{"formula": "In5Fe3O12", "sg": "P-6m2", "xc": "r2SCAN meta-GGA", "shear modulus [GPa]": 66, "Young's modulus [GPa]": 177}
{"formula": "SiCl4", "sg": "Pbcn", "xc": "r2SCAN meta-GGA", "shear modulus [GPa]": 2, "Young's modulus [GPa]": 4}
{"formula": "SrFeC", "sg": "P21/c", "xc": "r2SCAN meta-GGA", "shear modulus [GPa]": 31, "Young's modulus [GPa]": 80}
{"formula": "P2O5", "sg": "P2_1/m", "xc": "r²SCAN+rVV10", "shear modulus [GPa]": 24, "Young's modulus [GPa]": 59, "measured": "P2O5 (amorphous): shear modulus 12.1 GPa, Young's modulus 31.4 GPa"}
{"formula": "Sr3LaMo3O12", "sg": "P-1", "xc": "r²SCAN+U", "shear modulus [GPa]": 53, "Young's modulus [GPa]": 139}
{"formula": "BiIn2Au", "sg": "P-3m1", "xc": "r²SCAN+rVV10", "shear modulus [GPa]": 10, "Young's modulus [GPa]": 29}
{"formula": "Fe3Ti2P", "sg": "P6_3/mmc", "xc": "r2SCAN meta-GGA", "shear modulus [GPa]": 106, "Young's modulus [GPa]": 258}
{"formula": "Be2LiBO4", "sg": "Pmn2_1", "xc": "r2SCAN meta-GGA", "shear modulus [GPa]": 141, "Young's modulus [GPa]": 342}